Relaxed structures from a DFT study of these cases:
- C on O's site with added H near the interface of amorphous HfO2 on amorphous InGaZnO4
- C on O's site near the interface of amorphous HfO2 on amorphous InGaZnO4

They can include metastable forms and reference structures, such as a clean host or a free molecule. Learned potentials proposed many of the starting structures, and made any amorphous part.

A periodic cell (CGa20HHf40In20O159Zn20, net moment 1 μB), relaxed in r2SCAN:
261
Lattice="11 0 0 0 11 0 0 0 26.3517" pbc="T T T"
O 7.866 1.044 0.061
O 6.05 8.396 0.109
In 1.721 9.313 0.236
O 4.379 5.707 0.441
O 5.178 0.084 0.465
Ga 0.872 4.341 0.717
O 3.435 8.265 0.672
In 9.524 2.168 0.889
O 10.38 5.602 0.899
Zn 5.232 2.022 0.995
O 0.204 7.968 1.122
O 7.625 9.778 1.537
Zn 6.98 7.505 1.599
O 7.182 5.431 1.694
In 4.838 9.567 1.821
O 0.74 10.299 1.849
In 1.879 1.045 1.907
In 9.693 9.565 1.861
O 0.753 2.847 1.986
O 1.845 5.369 1.985
Zn 7.264 0.6 2.067
O 3.657 2.154 2.194
Ga 8.994 5.517 2.245
In 3.639 6.603 2.212
O 8.786 7.461 2.313
O 6.619 2.426 2.357
Ga 0.649 6.769 2.47
O 9.252 0.866 2.649
O 9.222 3.667 2.648
O 5.362 7.751 2.788
O 3.198 10.449 2.83
Zn 2.945 3.776 2.89
Zn 6.185 4.213 2.893
O 1.98 7.829 3.13
O 5.843 10.864 3.397
O 4.504 4.881 3.463
O 10.461 5.934 3.648
Ga 1.611 9.618 3.574
Zn 4.227 0.941 3.713
Zn 8.14 2.454 3.848
In 0.098 3.846 3.795
O 10.332 9.3 3.928
O 1.221 0.631 4.094
O 7.67 5.99 4.538
In 9.127 7.609 4.524
In 10.191 0.386 4.596
O 1.991 3.999 4.58
In 5.795 7.191 4.758
Ga 6.836 10.387 4.84
O 3.678 6.829 4.941
O 6.773 3.27 5.039
O 7.295 8.66 4.989
O 8.169 0.682 5.233
O 10.191 2.643 5.205
O 3.74 1.734 5.394
O 2.067 9.444 5.429
In 3.646 4.813 5.541
Ga 7.264 4.812 5.896
In 2.017 0.631 6.088
Zn 5.43 2.166 6.068
Ga 2.998 8.018 6.117
O 5.97 0.096 6.324
O 5.638 5.605 6.318
O 9.912 7.525 6.481
O 10.959 10.744 6.497
O 4.757 8.473 6.713
Zn 0.389 8.804 6.777
Ga 10.628 3.064 6.951
Ga 7.735 0.975 7.089
O 0.058 4.78 7.433
O 8.326 4.891 7.407
O 1.82 7.444 7.391
Ga 4.865 10.15 7.463
O 0.997 1.932 7.606
O 3.265 4.511 7.555
Ga 9.741 6.11 7.595
O 6.462 2.246 7.715
Zn 5.558 6.967 7.725
O 3.128 10.72 7.701
O 9.188 2.167 7.772
Zn 1.728 5.622 8.08
O 8.454 10.597 8.081
In 10.406 0.392 8.44
O 7.2 7.272 8.678
O 0.593 9.535 8.841
In 7.799 3.45 8.941
O 5.725 10.445 9.039
Zn 2.031 2.24 9.17
Ga 4.193 4.526 9.226
O 4.518 6.417 9.252
O 10.238 6.689 9.336
In 7.539 9.197 9.266
Ga 2.377 9.992 9.261
Zn 5.493 1.407 9.427
O 3.943 2.674 9.494
O 6.102 4.443 10.021
O 3.648 8.884 9.985
O 2.377 5.403 10.081
Ga 10.884 8.347 10.084
O 2.188 0.467 10.286
O 7.174 1.899 10.295
O 10.162 0.938 10.408
In 6.328 6.564 10.547
Ga 3.146 7.129 10.532
O 9.033 3.947 10.587
O 9.257 9.056 10.61
Ga 9.618 5.683 10.773
O 1.384 2.758 10.956
O 1.385 7.9 11.074
O 6.476 8.714 11.08
Ga 4.918 9.794 11.116
In 8.406 0.639 11.375
Zn 0.71 0.606 11.601
C 5.146 0.686 11.574
In 3.402 1.914 11.611
Ga 1.677 4.439 11.62
O 8.174 6.414 11.623
Zn 6.722 3.302 11.719
O 10.986 5.228 11.908
O 4.536 6.742 11.865
O 3.437 3.981 12.169
H 5.838 0.814 12.408
In 9.853 3.24 12.476
In 8.557 8.425 12.549
O 0.272 9.939 12.568
O 4.151 9.343 12.791
O 7.922 2.158 12.893
Ga 4.45 5.252 12.904
Ga 1.043 8.316 12.964
O 8.101 10.49 13.034
O 10.729 1.538 13.201
O 6.163 4.519 13.151
O 2.529 0.978 13.3
O 10.37 7.48 13.366
O 1.994 6.684 13.455
Zn 5.482 8.232 13.501
O 1.107 3.898 13.598
Zn 7.736 5.779 13.718
O 7.186 7.61 13.841
O 9.361 4.61 13.998
Zn 10.244 10.695 13.957
Hf 0.206 5.724 14.141
Zn 3.224 10.318 14.14
Hf 1.388 2.111 14.476
Hf 7.42 0.965 14.643
O 4.251 5.527 14.733
O 1.818 8.846 14.754
O 5.639 2.252 15.067
Hf 2.97 7.136 15.279
O 4.694 8.211 15.339
Hf 5.655 4.231 15.405
O 8.95 10.869 15.414
O 0.643 0.31 15.531
O 8.41 2.352 15.735
O 7.327 5.198 15.69
O 6.08 10.825 15.721
O 2.854 2.611 15.837
O 1.633 5.65 15.836
O 0.055 2.789 15.941
O 10.184 6.013 15.925
O 3.332 10.734 16.045
Hf 9.179 4.262 16.207
Hf 4.506 1.259 16.519
Hf 9.983 1.147 16.592
Hf 1.29 9.731 16.72
Hf 5.832 9.036 16.78
O 7.509 8.045 16.927
O 2.389 7.847 17.148
O 10.792 8.255 17.14
O 5.36 4.263 17.337
Hf 1.752 3.348 17.481
Hf 0.588 6.408 17.457
O 10.874 4.335 17.661
O 10.468 10.596 17.841
O 5.082 7.397 17.916
O 5.834 1.457 18.035
O 8.297 4.607 17.972
Hf 6.736 6.099 18.148
Hf 9.028 8.748 18.144
O 9.314 1.978 18.317
O 3.454 2.271 18.259
O 2.246 10.261 18.349
O 5.09 9.912 18.526
O 2.103 5.136 18.56
O 7.944 10.396 18.566
O 1.012 1.974 18.658
Hf 3.534 8.49 19.013
Hf 5.201 3.204 19.151
O 8.106 7.173 19.199
Hf 9.818 3.779 19.316
O 10.578 6.118 19.328
Hf 6.295 0.243 19.749
Hf 9.652 0.419 19.655
Hf 2.543 0.834 19.681
O 5.831 5.278 19.698
O 1.652 7.763 19.69
O 9.964 8.913 19.985
O 6.828 2.489 20.161
O 4.542 1.263 20.371
Hf 1.379 5.757 20.382
O 0.497 0.161 20.615
O 8.627 4.775 20.555
O 2.98 9.915 20.616
O 0.42 4.024 20.729
O 4.253 7.584 20.658
O 9.674 2.202 20.777
O 4.149 3.821 20.79
O 8.092 0.165 20.931
Hf 9.251 6.693 20.918
Hf 0.784 9.113 21.043
O 2.257 1.986 21.384
O 5.97 9.913 21.444
Hf 4.668 5.708 21.589
Hf 7.52 3.523 21.733
O 0.157 7.015 21.758
Hf 0.37 2.23 21.878
O 7.885 7.821 21.858
O 2.544 5.923 21.993
Hf 4.111 2.323 22.32
O 6.509 5.192 22.285
Hf 4.17 9.212 22.254
Hf 7.884 9.77 22.398
O 2.07 8.678 22.607
O 10.058 9.543 22.573
O 4.015 0.212 22.838
O 6.146 2.405 22.873
O 8.958 5.655 22.875
O 5.082 7.375 23.092
O 4.146 4.278 23.213
O 8.69 2.9 23.267
O 0.599 0.806 23.454
O 0.391 3.391 23.523
Hf 1.523 6.953 23.458
Hf 7.242 6.715 23.561
O 8.503 0.111 24.015
O 7.249 8.752 24.121
O 3.248 2.109 24.293
Hf 9.68 4.416 24.351
Hf 10.386 10.411 24.374
O 3.951 9.255 24.511
O 6.109 0.295 24.563
Hf 7.292 1.988 24.583
O 0.089 6.013 24.611
O 2.947 6.328 24.707
Hf 4.111 0.231 24.866
O 5.885 5.825 24.885
O 0.601 8.622 24.887
Hf 1.191 2.057 25.005
Hf 3.999 4.342 25.179
O 8.475 6.335 25.277
Hf 4.575 7.409 25.319
O 8.236 3.591 25.631
O 5.565 3.051 25.722
Hf 7.26 10.017 25.791
O 10.778 0.807 25.921
O 10.74 3.346 25.927
Hf 10.144 7.268 25.873
O 9.29 9.247 25.909
O 2.258 3.68 26.012
O 2.369 0.379 26.112
Zn 6.862 4.838 26.243

A periodic cell (CGa20HHf40In20O159Zn20, charge +1), relaxed in r2SCAN:
261
Lattice="11 0 0 0 11 0 0 0 26.3517" pbc="T T T"
O 7.896 1.065 0.056
O 6.049 8.43 0.125
In 1.723 9.355 0.243
O 4.392 5.725 0.395
O 5.19 0.125 0.466
O 3.435 8.294 0.65
Ga 0.889 4.349 0.734
In 9.561 2.171 0.88
O 10.406 5.621 0.861
Zn 5.221 2.061 0.987
O 0.213 7.977 1.155
O 7.654 9.797 1.54
O 7.199 5.459 1.646
Zn 6.951 7.506 1.612
In 4.86 9.585 1.806
In 1.905 1.081 1.906
In 9.705 9.53 1.885
O 0.759 10.313 1.891
O 0.735 2.843 1.981
O 1.84 5.362 2.047
Zn 7.271 0.622 2.051
In 3.642 6.607 2.131
O 3.665 2.222 2.232
Ga 9.019 5.535 2.177
O 6.625 2.455 2.322
O 8.755 7.451 2.342
Ga 0.675 6.805 2.529
O 9.249 3.709 2.599
O 9.245 0.934 2.683
Zn 6.204 4.238 2.828
O 5.312 7.763 2.811
O 3.243 10.501 2.821
Zn 3.04 3.851 3.01
O 2.043 7.841 3.159
O 5.866 10.889 3.381
O 4.593 4.991 3.458
Ga 1.709 9.646 3.575
Zn 4.265 0.995 3.713
O 10.46 5.95 3.659
Zn 8.198 2.469 3.767
In 0.11 3.864 3.777
O 10.242 9.275 3.96
O 1.257 0.613 4.112
In 9.02 7.575 4.541
In 10.215 0.358 4.583
O 7.571 5.918 4.603
O 1.989 3.948 4.655
In 5.656 6.968 4.73
Ga 6.816 10.282 4.81
O 6.874 3.163 5.022
O 7.146 8.532 5.004
O 3.574 6.598 5.13
O 8.194 0.518 5.246
O 10.19 2.635 5.171
O 3.761 1.837 5.418
O 2.134 9.43 5.433
In 3.545 4.604 5.837
Ga 7.232 4.7 5.941
Zn 5.552 2.052 5.951
In 2.046 0.618 6.091
Ga 2.92 7.928 6.143
O 5.899 0.018 6.252
O 5.543 5.335 6.445
O 9.819 7.523 6.511
O 10.992 10.754 6.509
O 4.686 8.315 6.79
Zn 0.31 8.802 6.773
Ga 10.658 3.062 6.904
Ga 7.893 0.922 7.04
O 0.079 4.77 7.424
O 8.349 4.807 7.409
O 1.722 7.43 7.419
Ga 4.824 10.04 7.354
O 1.044 1.946 7.57
O 6.6 2.176 7.62
Ga 9.734 6.063 7.582
O 3.154 10.726 7.724
O 9.27 2.127 7.771
Zn 5.453 6.783 7.785
O 3.126 4.325 7.935
O 8.546 10.591 8.126
Zn 1.671 5.677 8.255
In 10.521 0.434 8.496
O 7.179 7.132 8.611
O 0.564 9.501 8.797
Zn 2.207 2.658 8.901
O 5.804 10.385 8.894
In 7.85 3.362 8.953
Zn 5.592 1.35 9.116
In 7.745 9.012 9.1
Ga 2.339 9.949 9.234
O 10.258 6.669 9.337
O 4.53 6.281 9.444
O 4.113 2.468 9.535
Ga 4.307 4.389 9.638
O 3.674 8.82 9.849
O 6.228 4.399 10.073
Ga 10.93 8.318 10.079
O 2.098 5.68 10.193
O 7.04 1.808 10.322
O 2.056 0.306 10.354
O 10.108 0.993 10.448
O 9.063 3.919 10.54
In 6.41 6.547 10.575
Ga 3.135 7.175 10.624
O 9.302 9.027 10.581
Ga 5.128 9.773 10.554
O 1.621 2.785 10.773
Ga 9.667 5.647 10.775
O 6.569 8.677 10.904
O 1.433 8.136 11.139
In 8.341 0.579 11.352
In 3.391 1.591 11.454
Zn 0.622 0.547 11.64
O 3.739 4.209 11.633
Ga 1.74 4.416 11.576
O 8.245 6.417 11.627
Zn 6.657 3.285 11.739
O 10.972 5.092 11.94
C 4.936 0.069 11.974
O 4.541 7.021 12.001
H 5.889 0.55 12.21
In 9.721 3.227 12.455
In 8.701 8.484 12.578
O 0.023 9.92 12.624
Ga 4.479 5.371 12.843
O 7.858 2.158 12.867
Ga 1.002 8.389 13.013
O 4.595 10.131 13.017
O 6.175 4.605 13.119
O 8.054 10.509 13.058
O 10.764 1.646 13.193
O 2.403 0.959 13.254
O 10.413 7.415 13.356
Zn 5.55 8.464 13.387
O 1.484 3.986 13.49
O 2.005 6.76 13.453
Zn 7.764 5.855 13.699
O 7.215 7.695 13.742
O 9.398 4.617 13.991
Hf 0.271 5.689 14.107
Zn 10.269 10.829 14.059
Zn 3.159 10.457 14.269
Hf 1.443 2.217 14.438
Hf 7.416 0.997 14.66
O 4.214 5.526 14.669
O 1.863 8.949 14.692
O 5.661 2.303 15.051
Hf 2.988 7.175 15.248
O 4.683 8.299 15.173
Hf 5.66 4.282 15.369
O 0.678 0.38 15.547
O 8.959 10.944 15.463
O 7.332 5.266 15.634
O 8.439 2.416 15.709
O 2.898 2.64 15.822
O 0.086 2.894 15.846
O 1.664 5.661 15.821
O 6.092 10.89 15.757
O 10.223 6.052 15.874
Hf 9.178 4.33 16.177
O 3.367 10.768 16.16
Hf 4.54 1.322 16.544
Hf 10.026 1.249 16.601
Hf 5.771 9.079 16.73
Hf 1.258 9.783 16.756
O 7.467 8.132 16.91
O 2.358 7.907 17.091
O 10.769 8.301 17.121
O 5.376 4.311 17.301
Hf 0.587 6.451 17.426
Hf 1.78 3.411 17.452
O 10.877 4.369 17.632
O 5.02 7.433 17.815
O 10.463 10.655 17.83
O 8.288 4.692 17.935
O 5.857 1.519 18.046
Hf 6.73 6.162 18.118
Hf 9.008 8.819 18.128
O 9.314 2.047 18.307
O 3.47 2.341 18.264
O 2.199 10.279 18.386
O 2.107 5.193 18.534
O 5.1 9.946 18.516
O 1.021 1.989 18.558
O 7.956 10.471 18.587
Hf 3.528 8.539 19.005
Hf 5.224 3.269 19.147
O 8.096 7.239 19.171
Hf 9.818 3.85 19.298
O 10.579 6.157 19.295
Hf 9.64 0.483 19.652
Hf 2.547 0.889 19.673
O 5.817 5.354 19.661
O 1.655 7.809 19.672
Hf 6.301 0.286 19.757
O 9.965 8.952 19.964
O 6.839 2.553 20.169
O 4.549 1.309 20.363
Hf 1.382 5.805 20.361
O 8.609 4.84 20.514
O 0.49 0.224 20.604
O 4.265 7.638 20.63
O 2.994 9.972 20.61
O 0.429 4.063 20.694
O 9.67 2.272 20.764
O 4.164 3.869 20.775
Hf 9.255 6.745 20.885
O 8.1 0.221 20.95
Hf 0.78 9.166 21.027
O 2.26 2.037 21.366
O 5.983 9.953 21.44
Hf 4.678 5.759 21.571
Hf 7.561 3.571 21.74
O 0.159 7.053 21.732
Hf 0.37 2.276 21.872
O 7.906 7.861 21.853
O 2.554 5.969 21.965
Hf 4.176 9.264 22.243
Hf 4.13 2.369 22.306
O 6.515 5.233 22.259
Hf 7.893 9.809 22.401
O 2.071 8.725 22.587
O 10.079 9.577 22.56
O 4.032 0.264 22.833
O 8.96 5.646 22.843
O 6.169 2.455 22.873
O 5.082 7.416 23.069
O 4.152 4.319 23.19
O 8.731 2.908 23.263
O 0.607 0.845 23.444
Hf 1.538 6.992 23.433
O 0.422 3.433 23.513
Hf 7.267 6.739 23.544
O 8.524 0.128 24.019
O 7.251 8.776 24.121
O 3.265 2.156 24.29
Hf 9.698 4.449 24.346
Hf 10.409 10.436 24.368
O 3.97 9.3 24.493
O 6.132 0.321 24.561
Hf 7.32 2.012 24.573
O 0.108 6.049 24.578
O 2.961 6.369 24.684
Hf 4.135 0.273 24.863
O 5.909 5.872 24.86
O 0.627 8.654 24.892
Hf 1.208 2.09 24.994
Hf 3.996 4.364 25.154
O 8.516 6.372 25.243
Hf 4.593 7.448 25.278
O 8.244 3.625 25.608
O 5.568 3.088 25.714
Hf 7.288 10.038 25.79
O 10.813 0.816 25.921
O 10.756 3.362 25.916
Hf 10.18 7.291 25.86
O 9.313 9.261 25.906
O 2.267 3.713 26.016
O 2.395 0.418 26.124
Zn 6.846 4.84 26.212

A periodic cell (CGa20HHf40In20O159Zn20, charge +1), relaxed in r2SCAN:
261
Lattice="11 0 0 0 11 0 0 0 26.3517" pbc="T T T"
O 7.868 1.03 0.054
O 6.048 8.393 0.114
In 1.726 9.309 0.232
O 4.389 5.696 0.437
O 5.185 0.079 0.462
Ga 0.882 4.335 0.727
O 3.434 8.252 0.67
In 9.52 2.168 0.868
O 10.396 5.604 0.899
Zn 5.225 2.02 0.983
O 0.212 7.964 1.125
O 7.637 9.766 1.539
Zn 6.983 7.497 1.596
O 7.19 5.428 1.688
In 4.842 9.549 1.806
In 1.884 1.039 1.889
In 9.702 9.55 1.856
O 0.744 10.293 1.855
Zn 7.258 0.591 2.038
O 0.778 2.848 2.002
O 1.851 5.359 2.005
O 3.662 2.144 2.196
Ga 9.005 5.514 2.234
In 3.644 6.587 2.201
O 6.626 2.423 2.329
O 8.788 7.451 2.32
Ga 0.656 6.767 2.475
O 9.249 0.884 2.646
O 9.246 3.672 2.636
O 5.361 7.736 2.793
O 3.207 10.431 2.823
Zn 2.947 3.763 2.905
Zn 6.183 4.206 2.864
O 1.992 7.817 3.145
O 5.85 10.855 3.381
O 4.514 4.864 3.474
Ga 1.628 9.608 3.573
Zn 4.222 0.919 3.696
O 10.47 5.934 3.659
Zn 8.159 2.439 3.782
In 0.11 3.848 3.801
O 10.326 9.293 3.933
O 1.244 0.609 4.094
In 9.127 7.598 4.524
In 10.209 0.383 4.572
O 2.003 3.966 4.611
O 7.677 5.977 4.552
In 5.796 7.141 4.749
Ga 6.858 10.358 4.801
O 6.821 3.252 4.996
O 3.683 6.779 4.969
O 7.285 8.631 5.009
O 8.189 0.648 5.211
O 10.224 2.619 5.21
O 3.757 1.715 5.391
O 2.065 9.416 5.447
In 3.657 4.762 5.573
Zn 5.487 2.149 5.943
Ga 7.287 4.781 5.893
In 2.015 0.639 6.084
Ga 2.985 7.973 6.118
O 5.989 0.088 6.285
O 5.644 5.543 6.324
O 9.9 7.524 6.5
O 10.965 10.752 6.493
O 4.749 8.43 6.735
Zn 0.394 8.797 6.739
Ga 7.786 0.968 7.04
Ga 10.649 3.039 6.953
O 0.09 4.754 7.417
O 8.364 4.833 7.394
O 1.822 7.406 7.408
Ga 4.85 10.141 7.359
O 1.017 1.919 7.642
O 6.509 2.264 7.629
O 3.298 4.467 7.619
Ga 9.767 6.07 7.572
Zn 5.532 6.897 7.728
O 3.144 10.739 7.692
O 9.202 2.142 7.782
Zn 1.748 5.583 8.091
O 8.468 10.597 8.075
In 10.434 0.382 8.447
O 7.228 7.153 8.619
O 0.605 9.504 8.802
In 7.795 3.42 8.945
O 5.742 10.508 8.938
In 7.735 9.04 9.128
Zn 5.471 1.489 9.161
Zn 2.036 2.19 9.23
Ga 2.367 9.98 9.226
Ga 4.173 4.5 9.313
O 4.538 6.405 9.312
O 10.288 6.631 9.319
O 3.964 2.609 9.592
O 3.65 8.861 9.928
O 6.095 4.432 10.024
Ga 10.954 8.283 10.041
O 2.407 5.362 10.132
O 2.187 0.413 10.296
O 6.991 1.862 10.319
O 10.139 0.939 10.405
O 9.332 8.993 10.546
O 8.995 3.922 10.586
In 6.356 6.544 10.558
Ga 3.156 7.113 10.551
Ga 5.109 9.833 10.584
Ga 9.642 5.649 10.761
O 6.537 8.693 10.894
O 1.45 2.681 11.021
O 1.433 7.915 11.083
In 8.358 0.676 11.334
Zn 0.701 0.65 11.628
O 8.211 6.422 11.596
In 3.505 1.76 11.685
Zn 6.663 3.343 11.721
Ga 1.72 4.357 11.682
O 10.994 5.162 11.901
O 4.521 6.888 11.942
C 4.954 0.092 12.042
O 3.544 3.952 12.147
H 5.933 0.508 12.306
In 9.767 3.26 12.501
In 8.644 8.449 12.508
O 0.205 9.946 12.555
O 7.847 2.177 12.864
Ga 4.439 5.319 12.912
Ga 1.022 8.349 12.977
O 4.561 10.121 13.041
O 8.108 10.496 12.978
O 6.17 4.607 13.136
O 10.672 1.586 13.214
O 2.384 0.965 13.305
O 10.385 7.468 13.353
Zn 5.541 8.494 13.445
O 1.998 6.725 13.469
O 1.185 3.941 13.613
Zn 7.723 5.855 13.739
O 7.186 7.692 13.732
Zn 10.197 10.74 13.944
O 9.346 4.648 14.001
Hf 0.217 5.728 14.149
Zn 3.106 10.431 14.284
Hf 1.335 2.148 14.502
Hf 7.358 0.997 14.631
O 4.238 5.551 14.747
O 1.846 8.911 14.711
O 5.59 2.281 15.036
O 4.664 8.31 15.202
Hf 2.975 7.167 15.282
Hf 5.653 4.259 15.393
O 8.89 10.897 15.391
O 0.599 0.33 15.544
O 8.339 2.385 15.718
O 7.31 5.261 15.691
O 6.049 10.871 15.746
O 1.623 5.685 15.835
O 2.804 2.615 15.856
O 10.967 2.818 15.913
O 10.175 6.031 15.919
Hf 9.165 4.285 16.208
O 3.303 10.767 16.175
Hf 4.497 1.305 16.547
Hf 9.92 1.164 16.58
Hf 5.774 9.063 16.757
Hf 1.238 9.764 16.765
O 7.463 8.101 16.914
O 2.355 7.896 17.126
O 10.758 8.274 17.139
O 5.345 4.248 17.314
Hf 1.747 3.369 17.511
Hf 0.573 6.431 17.46
O 10.868 4.353 17.651
O 5.02 7.403 17.823
O 10.435 10.622 17.834
O 5.823 1.476 18.047
O 8.278 4.637 17.961
Hf 6.719 6.123 18.118
Hf 8.994 8.777 18.144
O 9.295 2.01 18.308
O 3.444 2.296 18.28
O 2.164 10.259 18.406
O 5.077 9.913 18.531
O 2.096 5.162 18.56
O 7.935 10.435 18.577
O 0.997 1.996 18.675
Hf 3.508 8.508 19.017
Hf 5.202 3.227 19.16
O 8.081 7.193 19.178
Hf 9.81 3.807 19.314
O 10.562 6.123 19.322
Hf 9.631 0.452 19.657
Hf 2.533 0.853 19.701
O 5.806 5.306 19.662
O 1.632 7.772 19.684
Hf 6.284 0.254 19.764
O 9.946 8.919 19.978
O 6.822 2.505 20.168
O 4.534 1.275 20.38
Hf 1.367 5.774 20.389
O 8.602 4.796 20.537
O 0.471 0.183 20.628
O 4.248 7.594 20.638
O 2.982 9.93 20.621
O 0.409 4.038 20.727
O 9.65 2.235 20.777
O 4.145 3.834 20.79
O 8.086 0.182 20.945
Hf 9.239 6.704 20.906
Hf 0.761 9.129 21.044
O 2.248 2 21.395
O 5.967 9.918 21.445
Hf 4.663 5.721 21.583
Hf 7.536 3.527 21.739
O 0.145 7.021 21.753
Hf 0.355 2.241 21.879
O 7.879 7.824 21.854
O 2.541 5.937 21.99
Hf 4.112 2.335 22.323
O 6.504 5.196 22.267
Hf 4.163 9.221 22.253
Hf 7.88 9.773 22.4
O 2.06 8.688 22.598
O 10.061 9.542 22.568
O 4.013 0.218 22.839
O 6.149 2.414 22.874
O 8.95 5.638 22.864
O 5.074 7.375 23.082
O 4.142 4.286 23.209
O 8.697 2.893 23.278
O 0.594 0.812 23.452
O 0.394 3.397 23.524
Hf 1.522 6.962 23.457
Hf 7.243 6.708 23.553
O 8.506 0.101 24.016
O 7.246 8.743 24.12
O 3.253 2.115 24.297
Hf 9.681 4.418 24.357
Hf 10.39 10.411 24.372
O 3.949 9.255 24.509
O 6.113 0.287 24.555
Hf 7.289 1.985 24.582
O 0.088 6.015 24.602
O 2.944 6.332 24.708
Hf 4.116 0.232 24.864
O 5.888 5.825 24.878
O 0.606 8.62 24.885
Hf 1.194 2.061 25
Hf 3.999 4.338 25.175
O 8.484 6.323 25.271
Hf 4.576 7.407 25.309
O 8.244 3.58 25.644
O 5.569 3.048 25.714
Hf 7.265 10.009 25.785
O 10.784 0.806 25.922
O 10.749 3.347 25.931
Hf 10.151 7.265 25.87
O 9.295 9.239 25.906
O 2.263 3.678 26.017
O 2.373 0.375 26.112
Zn 6.864 4.834 26.236
